Compound  Symmetry  Theory  Surface energy [J/m²]
LiNbO3-type lithium tantalate(01-15) slab  -  r²SCAN  1.37
Nb₆SnBi(201) slab  Pm-3  PBEsol  2.08